At the PBE0-D3(BJ)//ωB97X-D3(BJ) level, the gas-phase abstraction Ru(EtCp)2 + H → Ru(cyclo[C(CHCH3)CHCHCHCH])(EtCp) + H2 (remark: the same calculation in ωB97M-V missed its lab check on transition metals' reaction enthalpies) shows an enthalpy change of the reaction at 298 K of -54.7 kJ mol⁻¹. According to B3LYP-D4/C-PCM, intermediate IM1 of aqueous-phase Si–N cleavage by HF in the Si3N4 model cluster Si(NHSiH3)(NH2)2-NHSiH3 (3 further explicit waters, etchant at 1 mol/L, associative path; at this point: adduct) has a Si–N distance to the leaving group of 1.742 angstrom, a Si–F distance to the incoming group of 1.738 angstrom and a ∠(new bond, bond to LG) of 91 deg. At the r2SCAN meta-GGA level, an In atom (with a share of the trapped electrons; neighbours O at 2.15, 2.21, 2.24, 2.27 and 2.42 Å; nearest metal In at 3.20 Å; 1.81 Å from the defect) at an O vacancy (charge 0; the missing O was bonded to 3 In; nearest metals In at 1.8 Å, In at 1.8 Å, In at 3.0 Å, In at 3.2 Å and In at 3.5 Å) in amorphous In-Ga-Zn oxide (In:Ga:Zn = 10:1:1) (remark: a learned potential made the glass) shows a change in atomic-sphere s occupancy Δn_s (same atom, with the defect minus without) of 0.05. At the B2GP-PLYP-D3(BJ)//ωB97X-D3(BJ) level, the reaction Ir(PH3)(g) → Ir(g) + PH3(g) (remark: not checked against measurements; includes a large, rough spin-orbit shift) shows a BDE at 0 K of 2.32 eV. At the r2SCAN meta-GGA level, an O atom (neighbours In at 2.14 Å (which has 4 O), In at 2.17 Å (6 O), In at 2.37 Å (6 O), In at 2.38 Å (7 O); 2.74 Å from the defect) at an O vacancy holding one H (charge +1; as H on metal; the missing O was bonded to 2 In and 2 Zn; nearest metals Zn at 1.8 Å, Zn at 1.9 Å, In at 2.0 Å, In at 2.6 Å and In at 3.7 Å) in a-In–Ga–Zn–O with cation ratio In:Ga:Zn = 4:2:3 (remark: not checked against measurements; a learned potential made the glass; without the cell's charged background, about 0.2 eV higher per unit of positive charge; with the core hole its sign may differ) shows an initial-state contribution to the O 1s binding energy shift from the average over O atoms in the defect-free film of 0.34 eV and an initial-state chemical shift of the O 1s XPS binding energy from the same atom's defect-free value of 0.44 eV. According to r2SCAN meta-GGA, the C54 TiSi2(001) / 15.4 O atoms per nm² / bcc Mo(110) junction (listed from the bottom up, matched at 4:11 surface cells, strained by up to 2%, each crystal's close-packed rows turned from the last one's by 13°, with a the shortest axis and c the longest) (remark: this method missed its lab check; an idealized interface; the parted faces rebuild; a lower structure may exist) has a work of separation along the weakest cleavage plane of 0.82 J m⁻². According to rev-vdW-DF2, an antiparallel bilayer of H-WTe2 on H-MoTe2 in AbA BaB stacking (stacking listed bottom to top, anions in uppercase, layers strained to a common in-plane lattice constant) (remark: not checked against measurements; sensitive to the choice of valence shells) has a van der Waals gap (distance between facing atomic planes) of 3.403 angstrom. According to DFT-LDA, a bilayer of MoSSe (S-Mo-Se from the bottom) in AbA CbC stacking (sites lettered from the bottom, anions in capitals) (remark: not checked against measurements) has a calculated band gap E_g of 0.97 eV. At the RPBE//rev-vdW-DF2 level, Cl3 W1 (R-3, #148) (remark: not checked against measurements; has imaginary modes; open d shells are described poorly without a U) shows a ΔE_f of -0.69 eV per atom. At the LAK on r²SCAN geometries level, an O atom (bonded to 2 In and 2 Ga at 1.84 to 2.28 Å) in amorphous In-Ga-Zn oxide (In:Ga:Zn = 1:2:1) (defect-free, quenched sample 1) (remark: such values missed their lab check; a learned potential made the glass) shows a nuclear quadrupole coupling constant C_Q of ¹⁷O of -1.75 MHz. At the CCSD(T)//PBE0-D3(BJ) level, the gas-phase reaction cyclo[CH(CH3)CH2CH2CH2CH2] → cyclo[C(CH3)CH2CH2CH2CH] + H2 (remark: not checked against measurements) shows a reaction enthalpy Δ_rH at T = 298 K of 104.3 kJ mol⁻¹. According to ωB97M-V//ωB97X-D3(BJ), the gas-phase dissociation Ti(C5Me5)(OMe)⁻ → Ti(C5Me5) + OCH3⁻ (remark: not checked against measurements; a ground state's spin is unsure; more diffuse functions might bind the anion more) has a dissociation energy D_0 of 3.65 eV.